Compound  Space group  expt.  Method  Calculated energy band gap [eV]
SiGe  P-4m2  Si0.5Ge0.5 (alloy, amorphous): optical gap = 1.45 eV (film, hydrogenated a-Si,Ge:H, about 50 at.% Ge, glow discharge, Tauc plot)  DFT-PBEsol  0.3
SnGe2  Pnnm  -  r2SCAN+rVV10  0.0